LiYSe2 in R-3m, No. 166; DFT (r2SCAN); polaron-renormalised hole mass: 2.0 m_e
Ag2ZnSiTe4 in I-4; r²SCAN+rVV10 and r²SCAN; polaron-renormalised hole mass: 0.34 m_e
demicheleite-(Cl) (bismuth sulfochloride); r²SCAN+rVV10 and r²SCAN; polaron-renormalised hole mass: 1.4 m_e
RhSbO4 in I41md, No. 109; DFT (r2SCAN); polaron-renormalised hole mass: 4.3 m_e
KZnSb in P63/mmc, No. 194; r²SCAN+rVV10 and r²SCAN; polaron-renormalised hole mass: 0.36 m_e
Ti3Pt4Sb4 in I-42m; DFT (r2SCAN); polaron-renormalised hole mass: 0.72 m_e
MgSnAsP in Cc, No. 9; r²SCAN+rVV10 and r²SCAN; polaron-renormalised hole mass: 0.45 m_e
phenakite (beryllium silicate); DFT (r2SCAN); polaron-renormalised hole mass: 12 m_e